amorphous Ga-Zn oxide (Ga:Zn = 1:2), Zn atom (bonded to 4 O at 1.94 to 1.97 Å), defect-free, quenched sample 5 | r²SCAN with semicore states (remark: such values missed their lab check; a learned potential made the glass) | quadrupole coupling C_Q of ⁶⁷Zn: -19.4 MHz
adsorbed Sb monomer at a type-B step (triangular microfacet) on Pd(111) | DFT (PBEsol) (remark: not checked against measurements; the program warned about an electronic state) | adsorption energy at the step's foot, from the free atom (negative if bound): -5.865 eV
interstitial H in amorphous In-Ga-Zn oxide (In:Ga:Zn = 2:1:2), 161-atom sample no. 2 | HSE06 + transition-state theory with r²SCAN prefactors (remark: a learned potential made the glass; the activation energy is too high, to judge by measurements) | log10 of the diffusivity's Arrhenius prefactor in cm²/s (charge +1, 100 to 400 °C): -0.6
TiN(111), with a full layer of NH in the places of the next N, O atom (bonded to C and Al; accepting an H bond from N) of intact adsorbed AlMe2(OiPr), coverage 1.08 per nm² | r²SCAN ΔSCF on r²SCAN+rVV10 geometries (remark: its lab check passed, but had no case like this; an idealized termination; the hole is probably overscreened in this small cell) | core-level O 1s binding energy (from the Fermi level, calibrated to one measured line): 531.32 eV
amorphous In-Ga-Zn oxide (In:Ga:Zn = 10:1:1), O atom (bonded to 4 In; 2.61 Å from the defect) at interstitial H (charge +1; as a hydroxyl; nearest metals In at 2.5 Å, In at 2.6 Å, In at 2.6 Å, In at 2.8 Å and In at 3.1 Å) | DFT (r2SCAN) (remark: such values missed their lab check; a learned potential made the glass; includes a lasting rearrangement of the glass) | quadrupole coupling C_Q of ¹⁷O: -3.56 MHz | field-gradient asymmetry η: 0.83
HfO2 (Pca21), N on O's site next to Si on Hf's site, charge 0, spin 1/2, on the O site with 3 Hf at a mean 2.10 Å, about C1 symmetry, nucleus: Hf with 6 O at 2.11 to 2.29 Å and 1 N at 2.29 Å, 2.29 Å from the atom with the most spin | PBEsol on HSE06 geometries (remark: this charge is never the stable one; the electron may be partly the host's own; the isotropic part lacks core polarization) | isotropic ¹⁷⁷Hf hyperfine coupling a: -20.1 MHz | axial ¹⁷⁷Hf hyperfine coupling b (A∥ = a + 2b): -0.43 MHz
2×1-reconstructed (100) face of silicon with one hydrogen atom chemisorbed on every dimer atom, band of the symmetric N-C stretch of CH3 bonded to N (mixed with the rock of CH3 bonded to N; one mode per cell) at the reacting site after the step Si-H* + Mo(NtBu)2(NMe2)2 → Si-Mo(NtBu)2(NMe2)* + HNMe2, simulation cell of 1.2 nm² | rev-vdW-DF2 (remark: not checked against measurements; the product may have lower forms) | infrared intensity (per cell, field normal to the surface): 3.5 km/mol
rutile titanium(IV) oxide (P4_2/mnm), manganese-on-titanium substitution, N↑ − N↓ equivalent to 4 μB at q = +1 and 3 μB at q = 0 | DD-r²SCAN (remark: the same atoms are lower as another defect; depends on the cell's size; from an extrapolated curve; such barriers missed their lab check, and real ones can be far lower) | Marcus capture barrier (electron capture at charge +1): 0.98 eV
surface reaction CH3CH2OH(ads) → CH3CHOH(ads) + H(ads) on Cp-covered Mo(110) (2.3 Cp nm⁻²), A = 1.75 nm² | r²SCAN+rVV10//rev-vdW-DF2 (remark: the same calculation in rev-vdW-DF2 missed its lab check on clean surfaces' barriers; any barrier to entering the layer is left out) | energy of the transition state relative to the gas-phase reactant: -0.08 eV
Rh(acac) adsorbed on Rh(100), acac: acetylacetonate | rev-vdW-DF2 | net Bader charge on the adsorbate: -0.44 e | work function change on adsorption (one adsorbate per 1.16 nm²): -0.47 eV | highest harmonic wavenumber of the adsorbate: 3043 cm-1
glassy In2O3, In atom (neighbours O at 2.07, 2.12, 2.16, 2.27, 2.27 and 2.30 Å; nearest metal In at 3.09 Å; 2.69 Å from the defect) at interstitial H (charge +1; as a hydroxyl; nearest metals In at 2.4 Å, In at 2.4 Å, In at 2.5 Å, In at 2.7 Å and In at 3.5 Å) | HSE06 ΔSCF on r²SCAN geometries (remark: not checked against measurements; a learned potential made the glass; the structure isn't a minimum in HSE06; without the cell's charged background, about 0.2 eV higher per unit of positive charge) | core-level In 3d binding-energy shift (relative to its element's mean in the defect-free film): 0.14 eV
SiO2/Si0.75Ge0.25(110) interface with the Si0.75Ge0.25 strained to Si, Si dangling bond (backed by three Si, a centre of the Pb family) near the interface, 0.7 Å into the Si0.75Ge0.25 from interface 2, total charge 0, reaction: Si-H + H′2 → Si-H′ + HH′ | r²SCAN+rVV10 (remark: one path at one site in one model; the same calculation in HSE06 missed its lab check) | forward barrier: 2.39 eV | reverse barrier: 2.39 eV | reaction energy (final less initial state): 0.00 eV
low quartz (silicon(IV) oxide), arsenic–carbon complex (As_{Si}–C_{O}), overall spin moment 2 μB when the defect charge is +3, 1 μB when it is +2, metastable arrangement when it is +2 | hybrid DFT (HSE06) (remark: it has rearranged away from the named sites; one charge is never the lowest (negative U); the same atoms are lower as another defect; the spin is unsure; the pair isn't bound at some charges; an unsure charge correction) | transition level above valence band (+3/+2): 0.87 eV | transition level below conduction band (+3/+2): 6.95 eV
2H-molybdenum(IV) selenide, bismuth-on-selenium substitution | G₀W₀@r²SCAN + r²SCAN+rVV10 relaxation energies (remark: spin-orbit coupling matters here, and is left out; not converged with the cell's size; not checked against measurements) | transition level above valence band (0/-1): 0.26 eV
reactant complex of the gas-phase abstraction ScCp2Cl + GeH3 → ScCp2 + GeH3Cl, doublet spin state | PW6B95-D3(BJ)//ωB97X-D3(BJ) (remark: not checked against measurements) | enthalpy at 298 K relative to the separated reactants: -43.4 kJ/mol
α-aluminium oxide, silicon–zirconium complex (Si_{Al}–Zr_{Al}), charge +1, spin 1/2, about C1 symmetry, nucleus: O with 4 Al at 1.89 to 1.99 Å, 3.05 Å from the atom with the most spin | hybrid DFT (HSE06) (remark: this charge is never the stable one) | principal ¹⁷O hyperfine value (smallest in size): -8.87 MHz | principal ¹⁷O hyperfine value (middle in size): -8.99 MHz | principal ¹⁷O hyperfine value (largest in size): -12.5 MHz | core-polarization part of the isotropic ¹⁷O hyperfine coupling: 0.52 MHz
low-density a-InGaZnO4 (5.53 g/cm³) with interstitial O, at a site where it rests at charge 0 as a peroxide ion, with O bonded to Zn at 2.06 Å, Ga at 2.28 Å, In at 2.38 Å, and O bonded to Zn at 2.01 Å, In at 2.19 Å | DFT (r2SCAN) (remark: a learned potential made the glass; not checked against measurements, and a related check on crystals missed; a single hole may be bound too weakly; one site in one model) | effective correlation energy U: -0.04 eV
solid In2(C2H6NO)2(Et)4 (C2H6NO has SMILES NCC[O-]), hypothetical molecular crystal built by substitution into the Al analogue's structure, P21/c, 2 f.u. per primitive cell | rev-vdW-DF2 (remark: this method missed its lab check on differences between like compounds; melting and decomposition are ignored; this method overstates metal-organics' vapor pressures, on average over tenfold; this functional's sublimation energies depend on the pseudopotentials) | log10 of the vapor pressure in Pa (25 °C): -3.6 | log10 of the vapor pressure in Pa (75 °C): -0.6 | log10 of the vapor pressure in Pa (125 °C): 1.7 | log10 of the vapor pressure in Pa (175 °C): 3.5 | sublimation temperature at a vapor pressure of 1 Torr: 408 K
amorphous indium-gallium oxide (1:2 In:Ga), O atom (bonded to 2 In and 1 Ga at 1.82 to 2.18 Å), pristine, quenched model 8 | LAK on r²SCAN geometries (remark: such values missed their lab check; a learned potential made the glass) | quadrupole coupling C_Q of ¹⁷O: 4.86 MHz
monoclinic zirconium oxide, germanium–niobium complex (Ge_{Zr}–Nb_{Zr}), charge 0, spin 1/2, about C1 symmetry, nucleus: O with 1 Nb at 2.07 Å and 2 Zr at 2.11 to 2.20 Å, 2.6 Å from the atom with the most spin | r²SCAN on HSE06 geometries (remark: this charge is never the stable one) | quadrupole coupling eQVzz/h of ¹⁷O: -1.40 MHz | net spin on the atom (in its Voronoi cell): 0.059 electrons
bare cubic TaN(100), distorted, C atom (bonded to 3 H and Al) of intact adsorbed AlMe2Cl, coverage 0.65 per nm² | PBEsol ΔSCF on r²SCAN+rVV10 geometries (remark: not checked against measurements; the thin slab distorts; the surface is metastable, as it has a lower form; the slab is probably too thin, so it may be 0.4 eV off; the hole is probably overscreened in this small cell) | core-level C 1s binding-energy shift (relative to C bonded to 3 H and Al in gaseous AlMe2Cl, after adding the adsorbate-free surface's work function): -1.96 eV
gas-phase oxygen transfer Ru(CH3)Cp(CO) + N2O → RuO(CH3)Cp(CO) + N2 | r²SCAN-D4//ωB97X-D3(BJ) (remark: the same calculation in ωB97M-V missed its lab check on activation energies; one step's saddle wasn't found in DFT; a far lower saddle may exist) | transition-state enthalpy at 298 K (relative to the separated reactants, triplet path, step 1 of 2): 104.2 kJ/mol
3C-SiC (F-43m), Cu on Si's site, 3C polytype, charge +1, spin 1, about C3v symmetry, nucleus: C with 4 Si at 1.88 to 1.89 Å, 4.76 Å from the atom with the most spin, mean of 6 alike | r²SCAN on HSE06 geometries | net spin on the atom (in its Voronoi cell): 0.040 electrons
bare AlN(10-10), C atom (in C4F3; bonded to F and C, and to N of the surface) of reacted hexafluorobutadiene (split into 3 × F (on Al) and C4F3 (on Al and N)), coverage 1.08 per nm² | r²SCAN ΔSCF on r²SCAN+rVV10 geometries (remark: its lab check passed, but had no case like this; other products may be lower; less sure, as electrons probably drifted into a level that the hole pulls down) | core-level C 1s binding energy (from the vacuum level of the adsorbate-free surface, calibrated to one measured line): 293.31 eV